Calculated properties

Within r2SCAN+rVV10, wurtzite Al0.75Y0.25N(0001) sandwiched between short-circuited Zr-terminated ZrB2(0001) electrodes (8 cation planes thick, ordered alloy with zigzag chains of the rarer cation, AlB2-type ZrB2 strained to fit the film, abrupt single-domain model, at the interface that the polarization points away from) (remark: not checked against measurements; the electrode is strained by up to 5.6%) is found to have an interlayer spacing between the last cation layer of the film and the first electrode layer of 2.41 Å, a rumpling of the electrode's first atomic plane of 0.03 Å, a Bader charge summed over the near half of the electrode, per interface area of 6.46 e/nm², an average net Bader charge of the outermost N in the film of -2.25 e and a maximum height of the film's N atoms above its outermost cation plane of 0.78 Å. Within rev-vdW-DF2, Al(N(CH3)3) adsorbed on Rh(111) precovered with 9.9 AlCl per nm² (1.01 nm² cell) (remark: the surface itself rearranges; the layer rearranges into a higher form than its reference, and a lower one may exist; an adsorbed state may be short-lived) is found to have a shortest Al–Rh bond length between adsorbate and surface of 2.46 Å and an intramolecular C–N bond length of the adsorbed species of 1.49 Å. the reaction SiHCl3* → SiHCl2* + Cl* on Si-terminated IrSi(011) (axes b < a < c) precovered with 7.6 Cl per nm² (1.57 nm² cell) was studied in harmonic transition-state theory on RPBE//rev-vdW-DF2 (remark: the layer rearranges into a higher form than its reference, and a lower one may exist; may be too fast, as any rise to the separated fragments isn't counted), where its log10(reaction probability per collision from the gas) at 300 °C, site blocking by the layer ignored equals -35.1. A Si–H defect pair (Si(Hf)–H(i)) in tetragonal HfSiO4 (I41/amd) (charge 0, spin 1/2, about C1 symmetry, nucleus: O with 2 Si at 1.66 to 1.68 Å and 1 Hf at 2.31 Å, 1.68 Å from the atom with the most spin) was studied in HSE06 (remark: this charge is never the stable one), where its ¹⁷O Fermi contact term equals -50.4 MHz, its ¹⁷O anisotropic HFCC A_aniso (A∥ = A_iso + 2A_aniso) equals -7.14 MHz, its ¹⁷O quadrupole coupling constant equals -5.03 MHz, its asymmetry parameter of the electric-field-gradient (EFG) tensor equals 0.62, its Voronoi spin population of the atom equals 0.041 electrons and its s-orbital spin population in the atom's PAW sphere equals 0.006 electrons. Within r2SCAN+rVV10, the band of the antisymmetric deformation of CH3 bonded to C (4 modes per cell) at the reacting site after the step ZnEt2 → ZnEt* + Et* on bare ruthenium (0001) substrate (1.0 nm² cell) (remark: such values missed their lab check in r2SCAN+rVV10; the product may have lower forms) is found to have a harmonic freq. (intensity-weighted avg.) of 1465 cm-1 and a harmonic band position after H → D exchange of 1057 cm-1. The removal of one surface atom as ZrO2(g) on O-adsorbed ZrN(100) (θ = 19.1 O/nm², initially adsorbate-free surface) (0.84 nm² cell) was studied in r2SCAN+rVV10 (remark: not checked against measurements; a rebuilt layer, which a real surface needn't reach; an upper bound; the slab may be too thin), where its removal energy at the easiest site found, with any ligands taken from the surface equals 9.43 eV. a single Mn atom adsorbed on clean InP(110) was studied in rev-vdW-DF2 (remark: the same calculation in r2SCAN+rVV10 missed its lab check on metal adatoms; the adatom is metastable, as it's lower once it enters or rearranges the surface), where its E_ad, free-atom reference (negative for exothermic adsorption) equals -2.366 eV. dissociative electron ionisation of isolated ZrCl3(OAc) (products: ZrCl3, rearranged OAc⁺, 2 e⁻) was studied in CCSD(T)//ωB97X-D3(BJ) (remark: not checked against measurements), where its thermochemical onset at 0 K equals 13.09 eV. Within HISS, W on Ti's site in rutile TiO2 (P42/mnm) (net spin 0 μB at charge +2 and 1 μB at charge +1) (remark: depends on the cell's size; from an extrapolated curve; such values missed their lab check) is found to have a Franck–Condon shift d_FC in charge state +1, from the geometry of charge state +2 of 1.11 eV and a mean number of phonons emitted (Huang–Rhys factor) on relaxing in charge state +1 from the charge +2 geometry of 25. An I atom (bonded to Ti) of intact adsorbed TiI4 on (2×2)-O_fcc/Ir(111) at θ_O = 0.25 (coverage 0.98 per nm²) was studied in RPBE ΔSCF on r2SCAN+rVV10 geometries (remark: not checked against measurements; at best metastable, as a reacted form is lower; a bond of the surface opens), where its core-level I 3d5/2 binding-energy shift (relative to I bonded to Ti in gaseous titanium tetraiodide, after adding the adsorbate-free surface's work function) equals -2.11 eV. A C substitutional on O in orthorhombic HfO2 (Pca21) (on the O site with 4 Hf neighbours at a mean 2.18 Å, net spin 0 μB at charge +6 and 1 μB at charge +5, in a metastable form at charge +5) was studied in DD-r2SCAN (remark: it has rearranged away from the named sites; one charge is never the lowest (negative U); an unsure charge correction; a lower structure may be missing; such values missed their lab check), where its emission linewidth at 0 K for electron capture by the +6 charge state equals 0.46 eV and its spectral width of the emission at T = 0 K (h⁺ capture, initial q = +5) equals 0.55 eV. Within r2SCAN+rVV10//rev-vdW-DF2, AlH(CH3)2 on Al-terminated Al3Ta(110) with 5.7 I atoms per nm² preadsorbed (1.4 nm² cell) (remark: the same calculation in rev-vdW-DF2 missed its lab check on clean surfaces; an adsorbed state may be short-lived; it binds differently on the clean surface) is found to have an adsorption energy penalty vs. the clean surface (positive = weaker binding) of 0.40 eV. Within LAK ΔSCF on r2SCAN geometries, a Ga atom (neighbours O at 1.82, 1.85, 1.85 and 2.00 Å; nearest metal Zn at 2.83 Å; 1.77 Å from the defect) at an O vacancy (charge +2; the missing O was bonded to 1 In, 1 Ga and 1 Zn; nearest metals Ga at 1.8 Å, Zn at 2.1 Å, In at 2.4 Å, Zn at 3.3 Å and In at 3.4 Å) in amorphous 5:1:3 indium-gallium-zinc oxide (remark: not checked against measurements; a learned potential made the glass; without the cell's charged background, about 0.2 eV higher per unit of positive charge) is found to have a ΔE_B(Ga 2p) with respect to the pristine-film Ga average of 0.37 eV. Within r2SCAN+rVV10//rev-vdW-DF2, dissociation of adsorbed SiH2I2 into SiH2I* and I* on the Co/Si-terminated (100) surface of CoSi at an EtCp precoverage of 1.9 nm⁻² (1.56 nm² cell) (remark: the same calculation in rev-vdW-DF2 missed its lab check on clean surfaces' barriers; it may split as it lands; the barrier may be too low, as DFT didn't follow the whole path; the slab's lower magnetic state isn't used) is found to have an energy barrier for the surface reaction from the adsorbed initial state of 0.81 eV. Ga_C at the (111) intrinsic stacking fault in cubic C (Fd-3m) (charge 0, with its carrier, as in a heavily doped crystal, relative to its site in the bulk) was studied in r2SCAN (VASP) (remark: not checked against measurements), where its E_seg (hexagonal stacking, 0.3 Å from the fault midplane) equals -0.673 eV, its E_seg (hexagonal stacking, 1.8 Å from the fault midplane) equals -0.316 eV, its E_site at d = 2.3 Å from the fault center (cubic layer) equals -0.313 eV, its E_site at d = 3.9 Å from the fault center (cubic layer) equals 0.067 eV and its E_site at d = 10.1 Å from the fault center (cubic layer) equals 0.000 eV. An ordered monolayer of C6H6O (R-OH → RO* + H*, R = phenyl, H* on a surface anion) on clean rutile GeO2(110) (3.74 molecules per nm², 2 per cell) was studied in optB88-vdW on rev-vdW-DF2 geometries (remark: not checked against measurements; sensitive to the slab's thickness), where its average reaction energy per adsorbate (uncoated surface and gas as reference, negative = favourable) equals -1.68 eV. A Ta–Zn defect pair (Ta(Sn)–Zn(Sn)) in rutile SnO2 (charge +1, spin 1, about C1 symmetry, nucleus: Sn with 6 O at 2.01 to 2.15 Å, 2.15 Å from the atom with the most spin, mean of 2 alike) was studied in DD-PBE0 on HSE06 geometries, where its Voronoi spin population of the atom equals -0.006 electrons. tetragonal TiAl (P4/mmm) (L10 structure, in tension along [101], other stresses relaxed) was studied in r2SCAN (remark: run without spin, though a magnetic state lies lower at the highest stress), where its true stress σ at a tensile strain of 1% equals 2.06 GPa, its true stress σ at a tensile strain of 2.5% equals 4.71 GPa, its true stress σ at a tensile strain of 5% equals 8.10 GPa, its true stress σ at a tensile strain of 7.5% equals 10.9 GPa, its true stress σ at a tensile strain of 10% equals 12.9 GPa and its true stress σ at a tensile strain of 12.5% equals 14.2 GPa. inward F diffusion at the RuSi(110) surface (CsCl structure, Ru/Si termination) (the most weakly bound atom of an adsorbed layer of 5.5 F atoms/nm² (4 per cell), with the others left on the surface, from its most stable site on the surface to that 2.15 to 4.3 Å deep) was studied in r2SCAN+rVV10 + harmonic transition-state theory on rescaled rev-vdW-DF2 geometries and vibrations (remark: not checked against measurements; metastable, as a structure with another adatom moved lies lower; a lower route may have been missed; a lower minimum on the outer side makes the barrier from there higher; the saddle leads to a state with a displaced host atom; the saddle leads to a state with another adatom moved), where its log₁₀ k (T = 200 °C, k in s⁻¹) equals -41.3, its log₁₀ k (T = 300 °C, k in s⁻¹) equals -32.0 and its log₁₀ k (T = 400 °C, k in s⁻¹) equals -25.5. Within transition-state theory on r2SCAN+rVV10, the reaction Si-N + HCl → Si-Cl + H-N of one molecule with one Si-N bond in a-Hf2Si2O5N2 (at one 1.7 Å bond picked for a low transition state, with the attacked Si bonded to 3 O and 1 N, and the leaving N to 2 Si and 2 Hf at angles of 88°, 121° and 142° to the bond) (remark: not checked against measurements; a learned potential made the glass; the search is unsure in glasses with a metal; the highest of 2 saddles; the attacked bond doesn't fully break; no tunnelling or back reaction) is found to have a base-10 logarithm of the per-bond reaction rate in s⁻¹ under equilibrium with the gas phase (p = 1 bar, T = 400 °C) of -0.6 and a base-10 logarithm of the per-bond reaction rate in s⁻¹ under equilibrium with the gas phase (p = 1 bar, T = 900 °C) of 2.0. Within HISS, a •N≡Ga2Al dangling bond with the N replaced by Se, near the interface of Si3N4 on polar-face Al0.25Ga0.75N (1.1 Å into the Al0.25Ga0.75N from interface 2, the N face, (000-1), of Al0.25Ga0.75N against Si3N4) (remark: one site in one model; includes a wider rearrangement of the stack; not checked against measurements) is found to have a passivation reaction energy (negative if exothermic) exchanging atoms with trigonal Se and N2 molecules (Fermi level at mid-gap of Al0.25Ga0.75N) of -3.12 eV. Within transition-state theory on HSE06-D3(BJ)//r2SCAN+rVV10 with a ωB97M-V cluster correction, the reaction Si-H* + SiH2(NEt2)2 → Si-NEt2* + SiH3(NEt2) (ligand's swap with surface hydrogen) on H-terminated Si(100)-(2×1) with one H per dimer atom (1.18 nm² cell) (remark: not checked against measurements; a higher saddle may lie on the way; a lower path may exist; crowded by its periodic images) is found to have a log10 of the first-order rate constant in s⁻¹ for barrier crossing from the adsorbed state at 100 °C of -4.7, a log10 of the first-order rate constant in s⁻¹ for barrier crossing from the adsorbed state at 200 °C of -1.2, a log10 of the first-order rate constant in s⁻¹ for barrier crossing from the adsorbed state at 300 °C of 1.1 and a log10 of the first-order rate constant in s⁻¹ for barrier crossing from the adsorbed state at 400 °C of 2.7. A surface Mo atom (bonded to 10 Mo, and to O, W and Cl of the adsorbate; level with the adsorbate-free surface's top heavy atom; one of 2 alike) beside intact adsorbed WOCl4 on bare Mo(110) slab (coverage 0.89 per nm²) was studied in r2SCAN on r2SCAN+rVV10 geometries (remark: partly dissociated, with a bond stretched by over 18%; at best metastable, as a reacted form is lower), where its Q_Bader of Mo (ground state) equals 0.32 e, its final-state Bader charge of Mo, including the core-hole charge equals -0.14 e and its range (max − min) of Mo 3d5/2 shifts over like atoms in the initial-state approximation equals 0.20 eV. the F-43m CdTe host with copper incorporated at 3.12% of the cadmium lattice positions (4.5×10²⁰ cm⁻³) (periodic array of neutral dopants, at the undoped r2SCAN+rVV10 lattice, no spin-orbit coupling) was studied in LAK on r2SCAN geometries (remark: the same calculation in HSE06 missed its lab check), where its calculated shift in band-gap energy when the undoped host is given as many holes, balanced by a uniform negative background charge equals 0.007 eV, its optical gap widening in a charged cell of the undoped host with as many holes and a uniform negative background equals 0.257 eV, its optical mass m_opt with the acceptors replaced by host atoms and jellium at the same hole count equals 0.622 m₀ and its unscreened plasma frequency ħω_p (undoped host, same hole density, compensating jellium) equals 1.00 eV.